First-principles data

Within r2SCAN+rVV10, a top In atom (originally bonded to 5 O) carrying 1 acac (the surface has 1 H on its O atoms) on bare bixbyite In2O3(111) (1.78 nm² cell) (remark: a state may be metastable) is found to have a Bader charge of the In atom of 1.94 e, a total Bader charge of the ligands of -0.76 e, an outward displacement of the In atom of 0.03 Å, a length of the In atom's shortest bond to the surface of 2.08 Å and a number of the In atom's remaining bonds to the surface of 5.

Within r2SCAN+rVV10, a top In atom (originally bonded to 6 F) carrying 1 PMe3 on InF3(01-12) (1.17 nm² cell) is found to have a Bader charge of the In atom of 2.00 e, a total Bader charge of the ligands of 0.42 e, an outward displacement of the In atom of 0.15 Å, a length of the In atom's shortest bond to the surface of 2.06 Å and a number of the In atom's remaining bonds to the surface of 5.